Calculated properties

We ran rev-vdW-DF2 on the CHCHCHCHCH/Rh(100) adsorption system and found that its net Bader charge on the adsorbate is -0.51 e, its work function change on adsorption (one adsorbate per 1.16 nm²) is -0.65 eV and its highest harmonic wavenumber of the adsorbate is 3011 cm-1.